Q: What does r²SCAN+rVV10 give for the reaction Ge-Se + H2 → Ge-H + H-Se of one molecule with one Ge-Se bond in amorphous GeSe (at the bond with the lowest transition state found) (remark: barely checked against measurements; a learned potential made the glass; probably about 0.2 eV too low, to judge by coupled cluster on molecules; a higher saddle may lie on the way)?
A: The activation barrier (from the molecule's lowest state beside the bond) is 0.83 eV.

Task: estimate the RPBE//r²SCAN+rVV10 result for the etch step (*N)2Si(OH)2 + H2O(g) + H2O(g) → (*N)Si(OH)3 + *NH + H2O(g) (H2O breaking the Si-N back bond, with a second H2O as the proton's relay; once the site has reacted with 1 H2O) on NH2/NH-terminated a-Si3N4 (4.3 NH2 nm⁻², 4.3 NH nm⁻²) (at the Si atom initially bonded to two O (1.63, 1.66 Å) and two N (1.75, 1.79 Å), 1.75 Å bond cleaved, 1.16 nm² surface cell) (remark: r2SCAN+rVV10 missed its lab check on barriers; its edge-sharing tetrahedra may be unusually reactive; one patch of a glass that a learned potential made; one site of one small amorphous model; the surface is metastable, as it has a lower form).
Answer: activation barrier (from the adsorbed state) 2.14 eV, transition-state energy (relative to the separated reactants) 1.74 eV and reverse barrier (from the adsorbed products) 0.67 eV

Q: What does PBE0-D3(BJ) on r²SCAN+rVV10 geometries give for the reaction Al-O + CH3OH → Al-OCH3 + H-O of one molecule with one Al-O bond in amorphous LaAlO3 (at the bond with the lowest transition state found) (remark: barely checked against measurements; a learned potential made the glass; probably about 0.2 eV too low, to judge by coupled cluster on molecules; the search is unsure in glasses with a metal; the molecule may have easier ways to react; the attacked bond doesn't fully break)?
A: The activation barrier (from the molecule's lowest state beside the bond) is 0.41 eV.

Task: estimate the r²SCAN+rVV10 result for the etch step (*Ge)2(*GeH)Ge(OCH3) + H2O(g) → (*Ge)2Ge(OCH3)(OH) + *GeH2 (H2O breaking the Ge-Ge dimer bond) on (2×1) Ge(100) with one hydrogen atom chemisorbed on each atom of the surface dimers (lateral cell size: 1.28 nm²) (remark: this method missed its lab check on barriers).
Answer: activation barrier (from the adsorbed state) 1.28 eV, transition-state energy (relative to the separated reactants) 0.84 eV and reverse barrier 1.02 eV

Q: What does HSE06-D3(BJ)//r²SCAN+rVV10 with a CCSD(T) cluster correction give for the etch step (*CH2)2(*O)SiF + H(g) → (*CH2)2SiF• + *OH (H• breaking the Si-O back bond, from the O side; CH2 in place of two of the site's O neighbours) on SiO2(101) surface in the α-cristobalite phase with a silanol number of 4.9 OH/nm² (single silanols) (lateral cell size: 1.63 nm²) (remark: this method missed its lab check on barriers; a lower path may exist; semilocal DFT tends to lower or remove radicals' barriers)?
A: The activation barrier (from the adsorbed state) is 2.17 eV, the transition-state energy (relative to the separated reactants) is 2.13 eV and the reverse barrier is 0.75 eV.

Q: What does HSE06-D3(BJ)//r²SCAN+rVV10 give for the etch step *AlF2 + *N + HF(g) + H2O(g) → *AlF2-F + *N-H + H2O(g) (HF splitting its H-F bond over AlF2 and N, with H2O as the proton's relay) on AlN(0001) partially F-terminated (0.75 F per top Al) (lateral cell size: 1.00 nm²) (remark: not checked against measurements; a barrierless path may exist; a higher saddle may lie on the way; a lower path may exist; the polar slab has an unscreened field; the saddle covers only a later part of the step)?
A: The activation barrier (from the adsorbed state) is 2.55 eV and the transition-state energy (relative to the separated reactants) is -1.55 eV.

Q: What does rev-vdW-DF2//r²SCAN+rVV10 give for the reaction In(CH3)3(g) → In(CH3)2* + CH3* (dissociative adsorption) at the two atoms of one dimer (bare As and bare As) on clean AlAs(001)-c(4×4)β (the dimer is the middle one of its block, 1.28 nm² cell) (remark: r2SCAN+rVV10 missed its lab check on barriers; other bonds change too; the saddle covers only part of the step)?
A: The activation barrier (from the adsorbed state) is 0.93 eV and the transition-state energy (relative to the separated reactants) is 0.41 eV.

Task: estimate the ωB97M-V//r²SCAN+rVV10 result for the reaction O-SnBr3* + H2O → O-SnBr2(OH)* + HBr (co-reactant's ligand exchange; following O-H* + SnBr4 → O-SnBr3* + HBr; the grafted Sn is bonded to one O and one OH of the surface) on hydroxylated rutile SnO2(110) with 4.7 terminal OH and 4.7 bridging OH per nm² (1.29 nm² simulation cell) (remark: r2SCAN+rVV10 missed its lab check on barriers; sensitive to the slab's thickness).
Answer: activation barrier (from the adsorbed state) 0.99 eV, transition-state energy (relative to the separated reactants) 0.38 eV, reverse barrier (from the adsorbed products) 0.15 eV and overall barrier (largest rise from any state to a later one, desorption included) 1.10 eV

Task: estimate the RPBE//r²SCAN+rVV10 result for the reaction Si-H* + Ge(NMe2)4 → Si-Ge(NMe2)3* + HNMe2 (ligand exchange on a hydrogen-ended surface) on Si(100)-(2×1), with one H on each dimer atom (1.18 nm² cell) (remark: not checked against measurements).
Answer: activation barrier (from the adsorbed state) 1.41 eV, transition-state energy (relative to the separated reactants) 1.96 eV, reverse barrier (from the adsorbed products) 1.66 eV and overall barrier (largest rise from any state to a later one, desorption included) 1.96 eV

Q: What does r²SCAN+rVV10 give for the reaction NH2N(CH3)2(g) → NH2* + N(CH3)2* (dissociative adsorption; NH2 goes to the As atom and N(CH3)2 to the Ga atom) at two bonded surface atoms (bare Ga and bare As) on bare GaAs(110) surface (1.35 nm² simulation cell) (remark: this method missed its lab check on barriers; a spin crossing wasn't calculated)?
A: The activation barrier (from the adsorbed state) is 1.47 eV, the transition-state energy (relative to the separated reactants) is -0.01 eV and the reverse barrier is 1.27 eV.

Q: What does r²SCAN+rVV10 give for the etch step CHF3(g) → CHF2 (on 1 Ge) + F (on 1 Si) (CHF3 breaking its C-F bond) on bare Si0.5Ge0.5(100) in the p(2×2) buckled-dimer reconstruction (lateral cell size: 1.22 nm²) (remark: not checked against measurements; one random arrangement of the alloy)?
A: The activation barrier (from the adsorbed state) is 0.53 eV, the transition-state energy (relative to the separated reactants) is 0.27 eV, the reverse barrier is 2.48 eV and the overall barrier (largest rise from any state to a later one) is 0.53 eV.

Q: What does r²SCAN+rVV10 give for the ligand transfer F* + CH3COCl → Cl* + CH3COF, which hands Cl to a top Li atom (originally bonded to 5 F) on LiF(100) facet (in-plane supercell area: 1.18 nm2) (remark: this method missed its lab check on barriers; a lower path may exist; the saddle may be that of another motion)?
A: The activation barrier (from the adsorbed state) is 1.27 eV, the transition-state energy (relative to the separated reactants) is 0.84 eV, the reverse barrier (from the adsorbed products) is 1.24 eV and the overall barrier (largest rise from any state to a later one, desorption included) is 1.27 eV.

Task: estimate the HSE06-D3(BJ)//r²SCAN+rVV10 result for the etch step (*C)3Si• + HF(g) → (*C)3SiF + H(g) (the dangling bond taking F from HF) on 4H-SiC(0001) slab whose top-layer Si atoms are each capped with a single H (lateral cell size: 0.98 nm²) (remark: this method missed its lab check on barriers; a lower path may exist; on the hexagonally stacked one of this polytype's two terraces; semilocal DFT tends to lower or remove radicals' barriers).
Answer: activation barrier (from the adsorbed state) 1.05 eV, transition-state energy (relative to the separated reactants) 0.85 eV and reverse barrier (from the adsorbed products) 1.28 eV

Task: estimate the r²SCAN+rVV10 result for the ligand transfer F* + Al(CH3)3 → CH3* + AlF(CH3)2, which hands CH3 to a top Zr atom (originally bonded to 6 F) on β-ZrF4(-111) surface (in-plane supercell area: 1.80 nm2) (remark: this method missed its lab check on barriers; a higher saddle may lie on the way; a lower path may exist).
Answer: activation barrier (from the adsorbed state) 0.30 eV, transition-state energy (relative to the separated reactants) -0.53 eV and reverse barrier (from the adsorbed products) 0.71 eV

Task: estimate the r²SCAN+rVV10 result for the reaction Si-O + HF → Si-F + H-O of one molecule with one Si-O bond in amorphous La2Si2O7 (at the bond with the lowest transition state found) (remark: barely checked against measurements; a learned potential made the glass; probably about 0.2 eV too low, to judge by coupled cluster on molecules; the search is unsure in glasses with a metal; the molecule may have easier ways to react; the attacked bond doesn't fully break; includes the molecule's move from another atom, where it may react more easily).
Answer: activation barrier (from the molecule's lowest state beside the bond) 0.02 eV

Q: What does RPBE//r²SCAN+rVV10 give for the reaction O-Ta(NMe2)4* + H2O → O-Ta(NMe2)3(OH)* + HNMe2 (co-reactant's ligand exchange; following O-H* + Ta(NMe2)5 → O-Ta(NMe2)4* + HNMe2; the grafted Ta is bonded to one O of the surface) on hydroxylated α-Al2O3(0001), with 15.3 bridging OH per nm² (1.37 nm² cell) (remark: r2SCAN+rVV10 missed its lab check on barriers; a higher saddle may lie on the way)?
A: The activation barrier (from the adsorbed state) is 0.72 eV, the transition-state energy (relative to the separated reactants) is 0.54 eV and the reverse barrier (from the adsorbed products) is 1.41 eV.